DFT results

Compound & Case & Method & Remark & Solute-induced increase in specific grain boundary resistance [fΩ m²] & Resistance-area product [fΩ m²] & Mean electron reflection probability [%] & Areal Landauer conductance [×10¹⁵ S/m²] \\
\hline
F at the Σ9 (114)[1-10] symmetric tilt grain boundary in bcc W & interstitial, 1.17 solute atoms per nm² & LAK + Landauer transport & the same calculation in r2SCAN missed its lab check on pure metals' clean boundaries; may not be converged & 0.12 & 1.67 & 56.1 & 0.3365 \\